{"formula": "m-hafnium dioxide", "case": "In_Hf–Va_O pair, minimum-energy configuration at every charge state", "xc": "HSE06 hybrid DFT", "remark": "not checked against measurements", "change in charged-state formation energy at EF = VBM, q = +1, hydrostatic ΔV/V = -1.5% [meV]": 27, "change in charged-state formation energy at EF = VBM, q = +1, hydrostatic ΔV/V = +1.5% [meV]": -42, "formation enthalpy change of the defect in charge state +1 with -2% equibiaxial strain in the (001) plane, Fermi energy at the valence-band edge [meV]": -72, "formation enthalpy change of the defect in charge state +1 with +2% equibiaxial strain in the (001) plane, Fermi energy at the valence-band edge [meV]": -57, "ΔE^f (q = +1, EF = Ev, σ ∥ [100], ε = -1%) [meV]": -11, "ΔE^f (q = +1, EF = Ev, σ ∥ [100], ε = +1%) [meV]": 5}
{"formula": "amorphous indium gallium zinc oxide with an atomic ratio of In:Ga:Zn = 5:1:3", "case": "O atom (bonded to 1 In, 1 Ga and 2 Zn; 4.00 Å from the defect) at interstitial H (charge -1; as a hydroxyl; nearest metals In at 2.5 Å, In at 2.6 Å, In at 2.6 Å, Ga at 2.7 Å and Zn at 3.0 Å)", "xc": "r2SCAN meta-GGA", "remark": "not checked against measurements; a learned potential made the glass; it may ionize in a larger cell; metals trap two of the electrons, and in HSE06 such forms are almost never as stable as charge +1; without the cell's charged background, about 0.2 eV higher per unit of positive charge; with the core hole its sign may differ", "O 1s binding energy shift in the initial-state approximation, relative to the O mean in the pristine film [eV]": -0.13, "initial-state O 1s core-level binding energy shift relative to the same atom in the defect-free structure [eV]": 0.16}
{"formula": "acetylacetone (enol) adsorbed on bare tetragonal SrTiO3(001), TiO2-ended", "case": "coverage 0.83 per nm², intact", "xc": "rev-vdW-DF2//r²SCAN+rVV10", "remark": "the real surface's reconstruction is left out; at best metastable, as a reacted form is lower in r2SCAN+rVV10", "E_ads (negative for stable adsorption) [eV]": -1.25}
{"formula": "one Hf atom on suspended single-layer 1H-TaS2 with one O substituting for S on the upper side", "case": "relaxed adsorption geometry, approach from above, periodic sheet of 48 atoms", "xc": "rev-vdW-DF2", "work function on the side with the atom [eV]": 5.19}
{"formula": "zinc-blende gallium(III) phosphide", "sg": "F-43m", "case": "H_i, total spin moment of 1 μB in the 0 charge state and 0 μB in the -1 charge state, with a metastable structure in the -1 charge state", "xc": "HISS + one-dimensional multiphonon theory with HSE06 coupling", "remark": "one charge is never the lowest (negative U); such values missed their lab check badly, and real capture can be far faster", "electron capture cross section by direct multiphonon emission at 300 K for the defect in charge state 0 [cm²]": 2.3e-16}
{"formula": "bixbyite indium sesquioxide", "case": "Si_In–Zn_In pair, charge +1, spin 1/2, on the In site with 6 O at a mean 2.19 Å and the In site with 6 O at a mean 2.19 Å, about C1 symmetry, nucleus: Zn with 5 O at 2.03 to 2.21 Å, part of the defect, 4.54 Å from the atom with the most spin", "xc": "HSE06 hybrid DFT", "remark": "a lower, rearranged state exists; the isotropic part lacks core polarization", "isotropic part of the zinc-67 hyperfine coupling [MHz]": -0.67, "axial component (A∥ − A_iso)/2 of the ⁶⁷Zn hyperfine tensor [MHz]": 0.11}
{"formula": "F on O's site in amorphous In-Zn oxide (In:Zn = 1:2)", "case": "at an O site originally bonded to Zn at 1.92 Å, Zn at 1.99 Å, Zn at 2.08 Å, In at 2.10 Å", "xc": "HSE06 hybrid DFT", "remark": "a learned potential made the glass; not checked against measurements; one site in one model", "Fermi level, counted upwards from the conduction band minimum, at which the ion takes two electrons and parts into a neutral O vacancy and a distant ion (charge +1) [eV]": 0.58}
{"formula": "amorphous Ga-Zn-O with Ga:Zn = 5:1", "case": "O atom (neighbours Ga at 1.89 Å (which has 4 O), Ga at 1.92 Å (5 O), Ga at 1.94 Å (5 O)), defect-free quenched configuration #7, spectral broadening 1 eV, measured ZnO peak used as the energy calibration standard", "xc": "LAK with a full core hole on r²SCAN geometries", "remark": "not checked against measurements; a learned potential made the glass", "oxygen K-edge photoabsorption cross section at peak 1 of 3 [Mb]": 1.38, "oxygen K-edge photoabsorption cross section at peak 2 of 3 [Mb]": 0.83, "O K-edge XAS peak height (absolute cross section, 3rd of 3 peaks) [Mb]": 0.43}
{"formula": "wurtzite aluminum nitride", "case": "Y_Al–Va_Al pair, charge 0, spin 3/2, about Cs symmetry, nucleus: Al with 4 N at 1.87 to 1.89 Å, 1.89 Å from the atom with the most spin, mean of 2 alike", "xc": "r²SCAN on HSE06 geometries", "remark": "the isotropic part lacks core polarization", "a_iso(²⁷Al) [MHz]": -8.45, "²⁷Al anisotropic hyperfine constant b (A∥ = a + 2b) [MHz]": 0.35}
{"formula": "TS2 of Si–Sn bond oxidation by H2O2(aq), SiF3–SnH3 model cluster of SiGeSn", "case": "3 further explicit waters, etchant at 1 mol/L, multistep oxidation; at this point: Si-O forms", "xc": "ωB97M-V/SMD//B3LYP-D4", "WBI(Si–Sn_leaving)": 0.82, "IAO net charge q(Si) of the central atom [e]": 1.61, "leaving Sn atom charge (IAO) [e]": 0.37, "Wiberg index of the developing Si···O bond": 0.10}
{"formula": "formation of SiF3(OH) and SbH3 from SiF3(SbH2) and H2O in aqueous solution", "case": "1 M in pure H2O, no dissociation, no explicit solvent waters", "xc": "DLPNO-CCSD(T)/CBS//B3LYP-D4 plus ωB97M-V/SMD solvation", "remark": "checked against only a few measurements", "change in Gibbs energy on reaction at 25 °C [kJ mol⁻¹]": -85.4}
{"formula": "the reaction MoOCl4* → MoCl4* + O* on Mo(321) precovered with 16.2 B per nm²", "case": "1.11 nm² cell", "xc": "RPBE//rev-vdW-DF2", "remark": "it may split as it lands; the search may have missed a lower arrangement of the layer; the barrier may be far too high, as the top wasn't joined to the reactant; no saddle, as the path falls straight to the products", "maximum energy along the proposed reaction path, relative to the adsorbed reactant [eV]": 0.90}
{"formula": "glassy As2Se3", "case": "reaction Se-Se + HCl → Se-Cl + H-Se of one molecule with one Se-Se bond, at one typical 2.35 Å bond, attacked Se bonded to 1 Se and 1 As, leaving Se bonded to 1 Se and 1 As at 103° to the bond", "xc": "transition-state theory on r²SCAN+rVV10", "remark": "not checked against measurements; a learned potential made the glass; other bonds change too; may be several orders of magnitude too high; rough, as the saddle's unstable mode wasn't resolved; no tunnelling or back reaction", "log10 of the rate constant in s⁻¹ from the pre-reaction complex at 25 °C": -13.7, "base-10 logarithm of the per-bond reaction rate in s⁻¹ under equilibrium with the gas phase (p = 1 bar, T = 25 °C)": -18.3}
{"formula": "missing O atom near the interface of amorphous La2O3 with amorphous HfO2", "case": "3-coordinated site (all Hf) in amorphous HfO2, 5.4 Å away from interface 1", "xc": "HISS", "remark": "one site in one model; the glass itself may hold the carrier; not converged with the cell's size; a lower structure may be missing; the same calculation in HSE06 missed its lab check", "defect level (+2/0) above EV of a-La2O3 [eV]": 4.40}
{"formula": "the reaction SiICH3* → SiCH3* + I* on Si/Ti-terminated Ti5Si3(0001)", "xc": "rev-vdW-DF2", "remark": "not checked against measurements; the program warned about an electronic state", "ΔE_rxn (species adsorbed separately) [eV]": -1.13}
{"formula": "bond-switching model of amorphous SiO2 at normal density", "case": "one Cl2 molecule, at one cell's bottleneck, in a ring of 8 Si and 8 O atoms, centred 2.41 Å from the nearest atom of the undisturbed glass, closest contact Cl to O 2.65 Å, at the transition state", "xc": "r²SCAN+rVV10", "remark": "the glass is a bond-switching model", "highest harmonic vibrational wavenumber of the guest in the rigid glass [cm^-1]": 550, "harmonic vibrational frequency of the guest's 2nd highest mode with the glass atoms frozen [cm^-1]": 250, "3rd highest harmonic frequency of the guest (host atoms fixed) [cm^-1]": 200, "4th highest guest harmonic frequency in the frozen-host approximation [cm^-1]": 190, "5th highest guest harmonic frequency in the frozen-host approximation [cm^-1]": 170}